Calculated properties

| compound | system | functional | remark | closest Cl–Al contact distance to the surface [angstrom] | longest Cl–Al bond length to the surface [angstrom] | height above the topmost non-hydrogen atom of the adsorbate-free surface [angstrom] |
|---|---|---|---|---|---|---|
| adsorbate-free Al (111) facet | Cl atom (bonded to 2 Al of the surface) of reacted ClF3 (split into Cl (on Al) and 3 × F (on Al)), surface coverage 0.91 nm⁻² | r2SCAN+rVV10 | other products may be lower | 2.34 | 2.42 | 2.3 |